Calculated properties

According to r2SCAN, ordered Ta0.5Nb0.5Ti2Mo (space group P-4m2) has a theoretical density of 8.160 g/cm^3, a nearest-neighbor distance averaged over all atoms of 2.785 Å, a unit cell dimension a of 4.555 Å, a lattice parameter c of 6.446 Å and an average Ti-site bond length (8 nearest neighbors) of 2.790 Å.

According to r2SCAN, intermetallic CoIn8 (space group P-62m) (-1.5% biaxial strain in the (0001) plane) (remark: doubtful) has a total energy per atom referenced to zero strain of 2.986 meV atom⁻¹.

According to PBEsol, RbLiRhF6 (rubidium lithium rhodium fluoride) (space group P312) has a volume of 16.2 Å³/atom.

At the PBEsol+SOC level, TiCo (space group Pm-3m) (-1.2% uniaxial strain along [111]) shows a computed electronic band gap of 0.00 eV. In the lab, unstrained TiCo (Pm-3m) shows a band gap of 0 eV (a metal, no gap).

According to PET-OMAD-S (machine-learned potential), Pb2SnCdTe4 (space group R3m) (R3m order with 30% unlike pairs) has an E_form of -0.33 eV per atom.

At the r2SCAN level, GePb2Se4 (space group P21/m) shows an electron effective mass m* of 0.28 mₑ.

According to r2SCAN+D3(BJ), SSe2 (space group P1) (-2.4% biaxial strain in the (001) plane) has an electron effective mass m* of 0.35 mₑ.

According to r2SCAN, LiNaRaS4Sn (space group I-4) has a strong-absorption onset (α = 10 μm⁻¹) of 3.592 eV, a 589 nm reflectivity of 15.51 %, a RI at 589 nm of 2.300, an extinction coefficient at 589 nm of 0.000, a RI at 193 nm of 2.190 and an extinction coefficient at 193 nm of 1.603.

At the mBJ level, BeMnO2 (beryllium manganese oxide) (space group I-42d) (remark: not the ground state) shows a magnetic moment per atom of 1.25 μB/atom.

At the HSE06 level, Al5As4Sb (space group Imm2) (+1.2% biaxial strain in the (001) plane) shows a unit cell dimension a of 4.130 Å, a b of 20.67 Å, a lattice parameter c of 5.702 Å, a theoretical density of 3.795 g/cm^3, a nearest-neighbor distance averaged over all atoms of 2.487 Å and a smallest first-neighbour distance of aluminum of 2.466 Å.

At the r2SCAN level, GST-124 (space group I-4m2) shows a theoretical density of 6.165 g/cm^3, a nearest-neighbor distance averaged over all atoms of 3.009 Å, a unit cell dimension a of 6.080 Å, a lattice parameter c of 12.04 Å and an average Te-site bond length (first coordination sphere) of 3.035 Å. As measured, GeSb2Te4 (stable, layered, R-3m) has a density of 6.467 g/cm³ (calculated from lattice parameters).

At the r2SCAN+rVV10 level, HfNbS4 (space group P-3m1) (+0.8% uniaxial strain along [1-100]) shows a unit cell dimension a of 3.529 Å, a lattice parameter c of 23.50 Å, a theoretical density of 5.260 g/cm^3, a nearest-neighbor distance averaged over all atoms of 2.510 Å, a smallest first-neighbour distance of hafnium of 2.516 Å and a longest center-to-vertex distance in the Hf coordination polyhedron of 2.522 Å.

At the PBEsol level, intermetallic ZrCd2 (space group I41/amd) shows a mean density of states in a window of roughly ±0.4 eV centred on EF of 0.870 states/eV per atom.

According to MS2, LaMg2Si2 (space group P-3m1) has an E_form of -0.29 eV per atom.

At the PBEsol level, YUO4 (yttrium uranium oxide) (space group P4/mmm) (+0.8% biaxial strain in the (001) plane) shows an εzz (z normal to the (001) plane) of -0.404 %.

At the TPSS level, B2 RhAl (space group Pm-3m) (-1% biaxial strain in the (110) plane) shows a computed electronic band gap of 0.00 eV.

At the PBEsol level, intermetallic TiTaCo4Ag2 (space group P-4m2) shows a magnetic moment per atom of 0.09 μB/atom.

According to HSE06, intermetallic Ti3Ir (space group Fm-3m) (remark: not the ground state) has a magnetic moment per atom of 0.76 μB/atom.

According to r2SCAN, KFeHf2O6 (potassium iron hafnium oxide) (space group Amm2) (remark: not the ground state) has a hole conductivity effective mass (directional harmonic mean) of 1.782 mₑ and a maximum local spin moment of 4.029 μB.

At the PBEsol level, intermetallic Zr8FeCoZn2 (space group I4/mmm) shows a transverse sound velocity vt of the polycrystalline aggregate of 2.495 km s⁻¹ and a Debye temperature from elastic wave velocities of 314.2 K.

At the PET-OMat-S (machine-learned potential) level, As3Ga5NSb (space group R3m) shows a lowest q = 0 optical phonon frequency ν_opt (minus sign if imaginary) of 36.52 1/cm.

At the PET-OMat-S (machine-learned potential) level, intermetallic Ag2AuCu5 (space group Amm2) shows a bulk elastic modulus of 124 GPa.

According to LDA, Ir2AgCuAl6 (space group P3m1) has a mean density of states in a window of roughly ±0.2 eV centred on EF of 0.248 states/eV per atom.

At the GW (G0W0 from PBEsol) level, Sn4Se3SC4N4F4 (space group Pm) (-1.5% biaxial strain in the (001) plane) shows a computed minimum direct energy gap of 4.196 eV.